DFT results

| crystal | space group | method | remark | formation energy per atom [eV/atom] |
|---|---|---|---|---|
| PbAgY | P6_3/mmc, No. 194 | rev-vdW-DF2 | - | -0.40 |
| Ga3PdCa3Ge2 | P-62m, No. 189 | LAK | doubtful: it includes the strain energy of another functional's geometry | -0.59 |
| Nb5Ga3C | P63/mcm | r²SCAN | - | -0.55 |
| CdAg2SiSe2Te2 | Pm, No. 6 | vdW-DF-cx | doubtful: it includes the strain energy of another functional's geometry | -0.13 |